[RPBE//r2SCAN+rVV10] amorphous SiO2 with a surface OH concentration of 4.1 per nm², reaction O-H* + O-Mn(iPr-amd)* → (O)2Mn* + HiPr-amd (later ligand exchange; following O-H* + Mn(iPr-amd)2 → O-Mn(iPr-amd)* + HiPr-amd; the grafted Mn is bonded to one O and one OH of the surface; iPr-amd = N,N'-diisopropylacetamidinato), 1.45 nm² cell (remark: r2SCAN+rVV10 missed its lab check on barriers; a second program differs on some of this step's energies; one patch of a glass that a learned potential made): activation barrier = 0.10 eV, reverse reaction barrier relative to the adsorbed product state = 0.51 eV, overall activation energy, largest rise from any state to a later one, with desorption included = 0.34 eV
[HSE06-D3(BJ)//r2SCAN+rVV10 with a ωB97M-V cluster correction] hydrogen-terminated Si(110) surface, reaction GeH3SiH3(g) + H* → GeH3* + SiH4(g) (exchange with a surface group; the molecule's Ge atom gives one of its own H atoms to the leaving group, and takes the surface's) at a surface Si atom, 1.25 nm² cell (remark: not checked against measurements; the saddle covers only part of the step): E_a (from the adsorbed state) = 1.54 eV, E_TS relative to the separated reactants = 1.23 eV, reverse barrier height measured from the adsorbed product state = 1.74 eV, overall activation energy (maximum energy increase from any state to any later state, including desorption) = 1.54 eV